{"formula": "aqueous [RuF4(H2O)2]²⁻", "case": "octahedral, singlet", "xc": "ωB97M-V/SMD//B3LYP-D4 with 12 explicit outer waters", "total intrinsic atomic orbital (IAO) charge on the outer waters [e]": -0.54}
{"formula": "NH2 at an sulfur site in freestanding monolayer 2H-MoS2", "xc": "DFT-HSE06", "remark": "such values missed their lab check", "transition level ε(0/+) measured from the VBM [eV]": 0.86, "transition level ε(0/+) measured down from the CBM [eV]": 1.36, "ε(+1/0) − E_vac [eV]": -5.52}